[hybrid DFT (HSE06)] CsLiSnBr₄Cl₂ (C2), -2% (001) biaxial strain: longest Br–X distance (X = first-shell neighbor) = 2.771 Å, strain perpendicular to the (001) plane = 1.731 %
[r²SCAN+D3(BJ)] SrOBr (C2/m), under 1.5 GPa: longest Br–X distance (X = first-shell neighbor) = 3.100 Å, volumetric change = -9.985 %
[DFT (r2SCAN)] Cs₂HfCl₄Br₂ (C2/m), +3% (100) biaxial strain: longest Br–X distance (X = first-shell neighbor) = 2.626 Å, strain perpendicular to the (100) plane = -1.512 %